Computed values

crystal; space group; functional; cell parameter a [Å]; c-axis lattice parameter [Å]
Ba2ScBiO6; R-3; DFT-PBEsol; 5.905; 14.43